Computed values

Q: What does rev-vdW-DF2//r2SCAN+rVV10 give for the etch step (*N)SiF3 + HF(g) + NH3(g) → *NH + NH3(g) + SiF4(g) (HF breaking the last Si-N back bond, with NH3 as the proton's relay; once the site has reacted with 2 HF) on β-Si3N4(0001) with OH and NH coverages of 6.0 and 6.0 nm⁻² (lateral cell size: 1.50 nm²) (remark: r2SCAN+rVV10 missed its lab check on barriers; a lower adsorbed state, with the proton already passed, may exist; a proton is already shared or passed in the adsorbed state; the surface is metastable, as it has a lower form)?
A: The activation barrier relative to the adsorbed reactants is 1.24 eV.

Q: What does rev-vdW-DF2//r2SCAN+rVV10 give for the reaction PH3(g) → PH2* + H* (dissociative adsorption) at the two atoms of one dimer (bare Ge and bare Ge) on clean Si0.5Ge0.5(001)-2×1, strained to the lattice of Si (−2.0%) (2.36 nm² cell) (remark: r2SCAN+rVV10 missed its lab check on barriers; one random arrangement of the alloy; the adsorbed state is at another site)?
A: The activation barrier relative to the adsorbed state is 1.25 eV.

Task: estimate the ωB97M-V//r2SCAN+rVV10 result for the reaction C3H9Si* + H2O → C3H10OSi + H* at a full inhibitor layer of (dimethylamino)trimethylsilane (bound by SiMe3(NMe2) + H* → SiC3H9* + C2H7N; 0.7 per nm²) on methylated amorphous SiO2 (a model of SiOCH), with 2.8 Si-CH3 and 1.4 OH per nm² (1.45 nm² cell) (remark: r2SCAN+rVV10 missed its lab check on layers' densities and losses; one patch of a glass that a learned potential made; the slab may have a lower form).
Answer: activation energy from the adsorbed state 1.47 eV, apparent activation energy relative to the separated reactants 1.15 eV, ΔE_rxn (separated reactants → adsorbed products) -0.38 eV, reaction energy including product desorption, relative to the separated reactants 0.54 eV and gaseous product desorption energy 0.92 eV

Task: estimate the RPBE//r2SCAN+rVV10 result for the etch step (*Si)(*SiH)2SiH + HBr(g) → (*Si)(*SiH)SiHBr + *SiH2 (HBr breaking the Si-Si chain bond) on Si(110), with one H on each top Si atom (1.25 nm² cell) (remark: r2SCAN+rVV10 missed its lab check on barriers).
Answer: activation barrier relative to the adsorbed reactants 1.69 eV, ETS (relative to separated reactants) 1.74 eV, Ea,rev 1.03 eV and overall energy barrier (largest rise from any state to a later one) 1.74 eV

Task: estimate the RPBE//r2SCAN+rVV10 result for the etch step *Hf + *OH + HF(g) + NH3(g) → *Hf-F + H2O(g) + NH3(g) (HF turning OH into H2O, with NH3 as the proton's relay) on aminated monoclinic HfO2(001) with bridging NH2 at 3.8 per nm² and bridging OH at 3.8 per nm² (in-plane supercell area: 1.06 nm2) (remark: not checked against measurements; the barrier may be largely the molecule's release from another site; the surface is metastable, as it has a lower form).
Answer: activation barrier relative to the adsorbed state 0.54 eV and ETS relative to the separated reactants -0.19 eV

Task: estimate the optB88-vdW//r2SCAN+rVV10 result for the reaction Ge-H* + SiH3Cl → Ge-SiH3* + HCl on 2×1-reconstructed Ge(100) with both atoms of each dimer terminated by one H apiece (1.28 nm² periodic slab model) (remark: r2SCAN+rVV10 missed its lab check on barriers).
Answer: activation energy from the adsorbed state 1.56 eV and apparent activation energy relative to the separated reactants 1.23 eV